DFT-PBEsol predicts that ZnCd3TeSe2S (Cm) has a harmonic average of the effective mass of holes over crystal directions of 0.171 m_e and an E_mix (ref. Zn4TeSe2S and Cd4TeSe2S, both P-42m) of 6.999 meV atom⁻¹.